First-principles data

We ran PET-OMat-S (machine-learned potential) on AlIn5N3P3 [P3m1] (+1.8% shear, axes [0001] and [1-100]) (remark: without LO-TO splitting) and found that its ω_max(Γ) is 665 cm⁻¹.
When BaMgCu [P4/nmm] (on the lattice of BaMgAu) is calculated with DFT (r2SCAN), the mean NN distance is 2.987 Å and the average Cu-site bond length (4 nearest neighbors) is 2.760 Å.